Calculated properties

[HSE06] Al2O3 on GaN(0001), N atom (bonded to 2 N at 1.35 Å with an angle of 120°; 0.6 Å from the defect's centre; 3.6 Å into the GaN from the interface at the Ga face (0001) of GaN) at a Ga vacancy (charge +3; 3.4 Å into the GaN from the interface at the Ga face (0001) of GaN) in a stack (remark: one small model of the interface; the glass has partly ordered; includes a wider rearrangement of the stack; atoms move off their sites): ground-state intrinsic atomic orbital (IAO) charge on the nitrogen atom = 0.11 e